First-principles data

3C-gallium phosphide, magnesium–magnesium complex (Mg_Ga–Mg_Ga), charge -1, spin 1/2, about C2v symmetry, nucleus: P with 3 Ga at 2.33 to 2.35 Å and 1 Mg at 2.48 Å, 3.89 Å from the atom with the most spin, mean of 2 alike by DD-PBE0 on HSE06 geometries (remark: probably depends on the cell's size; the isotropic part lacks core polarization) -> A_iso(³¹P) 33.2 MHz, ³¹P anisotropic hyperfine coupling constant b (A∥ = a + 2b) 33.5 MHz
zinc blende indium phosphide (F4̄3m, No. 216), cadmium–cadmium complex (Cd_In–Cd_In), charge -1, spin 1/2, about C2v symmetry, nucleus: P with 2 In at 2.52 Å and 2 Cd at 2.60 Å, with the most spin by PBEsol on HSE06 geometries (remark: probably depends on the cell's size; the isotropic part lacks core polarization; in a test radical the isotropic part was over 25% off the all-electron value) -> A_iso(³¹P) 34.6 MHz, ³¹P anisotropic hyperfine coupling constant b (A∥ = a + 2b) 62.7 MHz